1. gas-phase dissociation GeMeBr3⁻ → GeMeBr2⁻ + Br: ωB97M-V//ωB97X-D3(BJ) (remark: not checked against measurements) dissociation energy at 0 K 1.85 eV
2. H_i in a supercell of m-HfO2(001) between Ti3AlC(001) electrode slabs, 7.5×10¹³ defects/cm² in monoclinic HfO2, 5.4 Å from the electrode's outermost atomic layer at interface 1: LAK (remark: one site in one model; far spins add noise; only one void was searched; not checked against measurements) E_f(EF,electrode) relative to molecular H2 -0.01 eV
3. gas-phase dissociative electron attachment e⁻ + InMe3(py) → InMe2(py) + CH3⁻, py: pyridine: B2GP-PLYP-D3(BJ)//ωB97X-D3(BJ) (remark: not checked against measurements) thermodynamic threshold (T = 0 K) 2.82 eV
4. gaseous WOBr, at 10 Pa with 100 Pa N2 as the bath gas: unimolecular rate theory on CCSD(T)//PBE0-D3(BJ) (remark: the same calculation in ωB97M-V missed its lab check on main-group rates; spin-orbit coupling is treated only roughly; a ground state's spin is unsure) log10(k_max / s⁻¹) for total one-step unimolecular decomposition at 100 °C, with k_max an upper bound -40.9, log10(k_max / s⁻¹) for total one-step unimolecular decomposition at 200 °C, with k_max an upper bound -30.3, log10(k_max / s⁻¹) for total one-step unimolecular decomposition at 300 °C, with k_max an upper bound -23.4, log10(k_max / s⁻¹) for total one-step unimolecular decomposition at 400 °C, with k_max an upper bound -18.6
5. amorphous SiCN:H with a hydrogen content of 39 at.% (simulation cell Si36N22C28H54), one triplet O2 molecule, saddle point at one cell's bottleneck, ring of 12 Si + 5 C + 7 N, center 1.47 Å from the closest atom of the pristine glass, closest contact d(O–H) = 2.00 Å: r2SCAN+rVV10 (remark: the glass is a bond-switching model; the search can miss sites where the gas takes an electron or reacts) highest harmonic frequency from the guest-only partial Hessian 1580 cm^-1, 2nd highest harmonic frequency of the guest (host atoms fixed) 270 cm^-1, rigid-host harmonic frequency ω of guest mode 3 (in descending order of frequency) 250 cm^-1, 4th highest guest harmonic frequency in the frozen-host approximation 190 cm^-1, 5th highest guest harmonic frequency in the frozen-host approximation 160 cm^-1
6. formation of the PH3⁺/Mo(CO)5⁻ ion pair in electron collisions with free Mo(CO)5(PH3) molecules: PBE0-D3(BJ)//ωB97X-D3(BJ) (remark: not checked against measurements) thermodynamic threshold (T = 0 K) 9.20 eV
7. vitreous AlN, reaction Al-N + H2O → Al-OH + H-N of one molecule with one Al-N bond, one 2.04 Å bond, chosen for its low-lying saddle point, between the attacked Al (bonded to 4 N) and the leaving N (bonded to 4 Al, at 87°, 114° and 116° to the bond): r2SCAN+rVV10 (remark: a learned potential made the glass; other bonds change too) ΔZPE of reaction (vs. free molecule + bare glass) 0.17 eV
8. a-GaZnO (Ga:Zn = 1:5), Zn atom (bonded to 4 O; 3.38 Å from the defect) at an O vacancy (charge 0; the missing O was bonded to 2 Ga and 1 Zn; nearest metals Ga at 1.4 Å, Ga at 1.6 Å, Zn at 1.7 Å, Zn at 3.3 Å and Zn at 3.4 Å): r²SCAN (remark: such values missed their lab check; a learned potential made the glass) ⁶⁷Zn quadrupole coupling constant (C_Q) 15.4 MHz, electric-field-gradient (EFG) asymmetry η 0.54
9. pristine Co(0001), tricarbonyl(trimethylenemethane)ruthenium adsorbed on a full inhibitor layer of bis(dimethylamino)dimethylsilane (bound by SiMe2(NMe2)2 → SiC6H17N2* + ½ H2; 0.7 per nm²), supercell area 1.47 nm², p_gas = 10 Pa: transition-state theory on rev-vdW-DF2//r2SCAN+rVV10 (remark: not checked against measurements; with estimated vibrations) log10 θeq of the intact molecule at 250 °C, neglecting reactions 0.0
10. monoclinic HfO2 (space group P2_1/c, monoclinic), point defect W_i, charge +2, atom: Hf with 7 O at 2.04 to 2.31 Å and 1 W at 2.55 Å, 2.5 Å from the defect: r2SCAN ΔSCF (remark: such values missed their lab check, which had only other elements; the frozen core may make Hf's shifts 10 to 20% too large) initial-state term of ΔEB(Hf 4f) (defective minus perfect crystal) -0.28 eV
11. Mo(CO)6 adsorbed on the clean anatase TiO2(101) surface, adsorbed as the whole molecule, 0.86 per square nanometre: RPA@PBEsol//r2SCAN+rVV10 (remark: not checked against measurements) energy of adsorption, negative when adsorption is favorable -0.69 eV
12. Al(CH3)3 adsorbed on Al/Ni-terminated NiAl(110) precovered with 2.4 acac per nm², 1.64 nm² cell, acac: acetylacetonate: rev-vdW-DF2 (remark: this method missed its lab check on clean surfaces; the clean surface's cell may differ in width) shift in adsorption energy vs. the clean surface (positive if weaker) 0.35 eV
13. α-cristobalite SiO2(101) with 4.9 single silanols per nm², etch step (*O)Si(CH3)3 + HCl(g) → *OH + SiCl(CH3)3(g) (HCl breaking the last Si-O back bond), 1.63 nm² cell: transition-state theory on HSE06-D3(BJ)//r2SCAN+rVV10 with a ωB97M-V cluster correction (remark: r2SCAN+rVV10 missed its lab check on barriers) base-10 logarithm of the reaction rate in s⁻¹ per unoccupied site, starting from the gaseous reactant at 1 Torr and 25 °C -16.0, base-10 logarithm of the reaction rate in s⁻¹ per unoccupied site, starting from the gaseous reactant at 1 Torr and 250 °C -8.3, base-10 logarithm of the reaction rate in s⁻¹ per unoccupied site, starting from the gaseous reactant at 1 Torr and 600 °C -4.1, log₁₀ of the surface reaction rate constant k (s⁻¹) from the adsorbed state at 25 °C -7.9
14. pristine GaN(10-10) surface with −3.0% strain applied in the surface plane, reaction Ga(CH3)3(g) → Ga(CH3)2* + CH3* (dissociative adsorption; Ga(CH3)2 goes to the N atom and CH3 to the Ga atom) at two bonded surface atoms (bare Ga and bare N), in-plane supercell area 1.24 nm²: rev-vdW-DF2//r2SCAN+rVV10 (remark: not checked against measurements) reactant adsorption energy (negative if bound) -1.50 eV, energy of the product relative to the separated reactants -2.37 eV
15. (0001) surface of β-Si3N4 bearing 6.0 NH2 and 6.0 NH per square nanometer, band of the N-H stretch of hydrogen-bonded NH bonded to two Si (the higher in wavenumber of 2 such; one mode per cell) at the reacting site after the step N-H* + SiH2I2 → N-SiH2I* + HI, 1.5 nm² per periodic cell: PBEsol (remark: such values missed their lab check in r2SCAN+rVV10; the product may have lower forms) ω_harm 3073 cm^-1
16. Cu atom dissolved interstitially in amorphous Y2O3, averaged over the lowest-energy site in each cell: HSE06 on r2SCAN geometries (remark: not checked against measurements; a learned potential made the glass; charge or spin leaves the guest in some cells) (1+/1−) level relative to the valence band maximum 4.13 eV
17. wurtzite AlN with Zr on 6.25% of the cation sites and compensating vacancies on 2.08% of the cation sites, (0001) film at 0% biaxial strain, one quasi-random Al44Zr3N48 cell: LDA (remark: not checked against measurements) longitudinal sound velocity v33^D 9.98 km/s
18. gas-phase dissociative electron attachment e⁻ + NiCp(OH) → Ni(OH)⁻ + Cp: r2SCAN-D4//ωB97X-D3(BJ) (remark: not checked against measurements; a ground state's spin is unsure) thermodynamic threshold (T = 0 K) 2.50 eV
19. an O vacancy in amorphous In-Ga-Zn oxide (In:Ga:Zn = 2:1:1), 171-atom sample no. 1: HISS + transition-state theory with r2SCAN prefactors (remark: a learned potential made the glass; not checked against measurements; corrected for the glass's own relaxation) log₁₀(D / cm² s⁻¹) in charge state +2 at 100 °C -23.6, log₁₀(D / cm² s⁻¹) in charge state +2 at 200 °C -18.7, log₁₀(D / cm² s⁻¹) in charge state +2 at 300 °C -15.4, log₁₀(D / cm² s⁻¹) in charge state +2 at 400 °C -13.1
20. N on O's site in amorphous In-Ga-Zn oxide (In:Ga:Zn = 1:1:2), at an O site originally bonded to Zn at 1.93 Å, Zn at 2.01 Å, In at 2.08 Å, Zn at 2.11 Å: HSE06 (remark: a learned potential made the glass; not checked against measurements, and a related check on crystals missed; a single hole may be bound too weakly; one site in one model) (1+/0) level's depth below the conduction band minimum 0.75 eV, (0/1−) level's depth below the conduction band minimum 0.61 eV, (1+/0) level relative to the valence band maximum 1.76 eV, (0/1−) level relative to the valence band maximum 1.90 eV
21. gaseous CuS, name: copper monosulfide: ωB97X-D3(BJ) Cu–S separation 2.092 Å
22. AlMe2Cl adsorbed on Ge(100)-(2×1), with one Cl on each dimer atom, coverage 0.78 per nm², intact: HSE06-D3//r2SCAN+rVV10 (remark: not checked against measurements; counts from the monomer, though the vapour can be largely dimers; at best metastable, as a reacted form is lower in r2SCAN+rVV10) energy of adsorption, negative when adsorption is favorable -0.69 eV
23. OH-terminated disordered RuO2 layer on Ru(0001) at 3.8 OH/nm², modelling native ruthenium oxide, reaction O-H* + Hf(NMe2)4 → O-Hf(NMe2)3* + HNMe2 (Hf(NMe2)4 = tetrakis(dimethylamido)hafnium) at a full inhibitor layer of (dimethylamino)trimethylsilane (bound by SiMe3(NMe2) + H* → SiC3H9* + C2H7N; 2.5 per nm²), less one molecule per cell,, supercell area 1.57 nm², p_gas = 10 Pa: transition-state theory on rev-vdW-DF2//r2SCAN+rVV10 (remark: not checked against measurements; from a constrained structure, not a true saddle; its electronic state is in doubt; one patch of a glass that a learned potential made; the top may be a constrained point on the way into the layer; with estimated vibrations) log10(net TOF / s⁻¹) at 150 °C, without competing reactions -1.2, log10(net TOF / s⁻¹) at 250 °C, without competing reactions -1.6, log10(net TOF / s⁻¹) at 350 °C, without competing reactions -1.9
24. gas-phase reaction Ba(acnac)2 → Ba(acnac) + acnac, acnac: 4-methylamino-3-penten-2-onato: r2SCAN-D4//PBE0-D3(BJ) (remark: not checked against measurements) reaction enthalpy for bond cleavage at 298 K 406.7 kJ/mol